Simulation summary

We ran HSE12s on a sheet of Sb2S3 (space group P-1) (2 layers) and found that its ionization potential (IP) is 6.09 eV.
When β-vanadium pentoxide is calculated with DD-r2SCANH, the calculated band gap is 3.23 eV. In the lab, V2O5 (Pmmn) shows a band gap of 2.1 eV.
We ran HISS on a neutral Zr interstitial in Zr2C (space group P-3m1) (27-atom cell) and found that its electronic density of states near the Fermi level (within about 0.4 eV) is 0.601 states/eV per atom.
We ran HSE06 on the (110) surface of SrGeN2 (space group I-42d) (8.0 Å film) and found that its electron affinity is 1.74 eV.
When the Cd3 Mg2 S1 Te4 (100) surface (space group Imm2) (6.7 Å film) is calculated with PBEsol, the ionization potential (IP) is 5.58 eV.
When Co3 Ru3 Ti1 W1 (space group P-4m2) is calculated with HSE06, the electronic density of states near the Fermi level (within about 0.4 eV) is 0.651 states/eV per atom.
When Sn substituting for Ge in CaLaPd4Ge2 (space group P-6m2) (1 in 8) is calculated with HSE06, the electronic density of states near the Fermi level (within about 0.4 eV) is 0.464 states/eV per atom.
We ran PBEsol on P incorporated on the Si sublattice (PSi) (site 6 of 8) in Ge1 Si8 Sn3 (space group P3m1) (1 in 24) (remark: doubtful) and found that its net spin magnetisation per cell is 0.460 μ_B and its maximum local spin moment is 0.018 μ_B.
When B1 Ir6 Sc1 Y1 (space group F-43m) is calculated with optB88-vdW (remark: doubtful: it includes the strain energy of another functional's geometry), the Sc2Ir6B–Y2Ir6B mixing energy (Fm-3m endmembers as reference) is 12.76 meV per atom.
We ran PBEsol on the Au3 V1 (001) surface (space group P4/nmm) (13.3 Å film) and found that its work function φ is 5.10 eV.
We ran r2SCAN+SOC on the Al4 Cu1 Mo1 (101) surface (space group P4/mmm) (10.1 Å film) and found that its γ_surf is 1.42 J m-2.
We ran LDA on Hg incorporated on the Al sublattice (HgAl) in Al1 In1 Te3 (space group R3m) (1 in 7) (remark: doubtful: the result may have an error that comes from the set-up or the analysis) and found that its electronic density of states near the Fermi level (within about 0.4 eV) is 0.389 states/eV per atom.
When the Co1 Pd5 (100) surface (space group Cmmm) (5.7 Å film) is calculated with HSE06, the total magnetic moment per atom is 0.70 Bohr magnetons per atom.
When La2Cu4As2P (space group C2221) is calculated with PET-OMat-S (machine-learned potential), the V/N is 19.0 Å³/atom.
We ran MACE-MPA-0 (machine-learned potential) on a neutral Co-on-Ni antisite defect (CoNi) in Al4 Co1 Ir1 Ni2 (space group R-3m) (32-atom cell, from the pure elements) and found that its energy of formation is 0.01 eV.
We ran HSE06 on a neutral vacant O site (VO) (site 3 of 3) in Cl1 Eu1 Mo1 O4 (space group C2/m) (28-atom cell) and found that its calculated gap between the highest occupied and lowest unoccupied levels is 0.143 eV, its net spin magnetisation per cell is 26 μ_B and its maximum local spin moment is 6.458 μ_B.